Simulation summary

- tetragonal CoTe [P4/nmm, tetragonal]: r2SCAN+rVV10 net moment 0.00 μB/atom
- hexagonal Zr2CO [P63mc, hexagonal]: r²SCAN net moment 0.00 μB/atom
- monoclinic K2Pb2Te3 [C2/c, monoclinic]: HSE06 calculated least direct gap 1.17 eV, calculated band gap with spin-orbit coupling 0.64 eV
- (210) tetragonal Pt2GaO6 surface [P42/mnm, tetragonal]: PBEsol surface energy 1.66 J/m2
- tetragonal Y16CdSi11 [P-4, tetragonal]: r²SCAN energy of formation -0.76 eV/atom
- triclinic MoZn4In7Sn4P15Cl [P1, triclinic]: r2SCANh calculated band gap 1.27 eV
- trigonal Ti2Ge2Nb2N3 [P-3m1, trigonal]: r²SCAN volume 12.2 Å³/atom
- triclinic CrTiO3 [P-1, triclinic]: r2SCAN+U shear modulus 96 GPa, Young's modulus 250 GPa
- tetragonal Co4Pt20BP3 [P4/mmm, tetragonal]: r²SCAN density 17.19 g/cm³, energy above competing phases 21 meV/atom, cohesive energy 5.58 eV/atom, states at Fermi level 0.48 per eV per atom
- Zn3Te2Se [Cc]: r2SCAN+rVV10 volume 26.1 Å³/atom
- CsAuU2V2O12 [Pc]: r²SCAN volume 17.9 Å³/atom
- (001) monoclinic GeS2 surface [P21/c, monoclinic]: r²SCAN ionization energy 6.79 eV
- tetragonal CaSiP2 [P41212, tetragonal]: r²SCAN energy of formation -0.81 eV/atom
- (010) orthorhombic RuOs2Te6 surface [Pbca, orthorhombic]: r2SCAN+rVV10 surface energy 1.26 J/m2
- monoclinic CsNb3SnSb2 [C2/m, monoclinic]: r2SCAN+rVV10 density 6.83 g/cm³, cohesive energy 4.71 eV/atom, states at Fermi level 0.181 per eV per atom
- rhombohedral CaPoO3 [R3c, rhombohedral]: r²SCAN bulk modulus 51 GPa
- monoclinic W2O5 [P2/m, monoclinic]: r2SCAN+U energy of formation -2.08 eV/atom; vs lab value: W2O5 (phase not stated): formation enthalpy = -337.9 kcal/mol, or -2.093 eV/atom (298 K)
- orthorhombic Pr3Ru2Cu [Pnma, orthorhombic], NM calculation: r²SCAN energy of formation -0.12 eV/atom
- trigonal NiPt4Te8 [P3m1, trigonal]: r2SCAN+rVV10 energy of formation -0.32 eV/atom
- hexagonal ordered Zr0.5Ti0.5Te [P-6m2, hexagonal]: r2SCAN+rVV10 bulk modulus 100 GPa
- monoclinic NaLiMgSiTe4 [Pc, monoclinic]: the study of doping limits (r2SCAN, against HSE06's band edges) p-type doping limit above the valence-band top 0.65 eV, n-type doping limit below the conduction-band bottom 1.02 eV, lower doping limit 0.65 eV
- monoclinic NH4Mo5S10·2NH3 [Pm, monoclinic]: r2SCAN+rVV10 density 3.46 g/cm³, energy above competing phases 11 meV/atom, cohesive energy 4.20 eV/atom, states at Fermi level 0.24 per eV per atom
- Ni4GeAs [Pnma]: r²SCAN volume 11.9 Å³/atom
- monoclinic LiZr2Sn3SbO13 [P21, monoclinic]: HSE06 calculated least direct gap 4.12 eV, calculated band gap with spin-orbit coupling 4.12 eV, density 6.18 g/cm³, energy above competing phases 72 meV/atom
- triclinic PbCu15Zn8GaSn7S32 [P1, triclinic], compare: mixture: LDA against the same mixture relaxed again energy in LDA above the mixture of its competing phases 29 meV per atom
- monoclinic PbY5Al12N18 [Pm, monoclinic], NM calculation: r2SCANh energy of formation -1.50 eV/atom
- cubic PbCdS2 [Fd-3m, cubic]: r2SCAN+rVV10 volume 23.0 Å³/atom
- triclinic Ti2Sn2F15 [P1, triclinic]: r2SCAN+U+rVV10 net moment 0.00 μB/atom
- monoclinic Cs16W7O29 [Pm, monoclinic]: HSE06 calculated least direct gap 2.98 eV
- monoclinic Si3N4 [C2/m, monoclinic]: r²SCAN net moment 0.00 μB/atom
- monoclinic Sr2Zr5N8 [Cm, monoclinic], He_i center: r²SCAN (remark: in a cell of 30 atoms) binding energy of one added He atom -0.26 eV, volume that one added He atom takes up 1.5 Å³
- monoclinic Ba4Mo3O12(AsO4) [C2, monoclinic]: r²SCAN (remark: the magnetic order is undecided) largest atomic moment 0.19 μB, magnetisation 0.03 T, lead of parallel spins over the best other order 0.0 meV per magnetic atom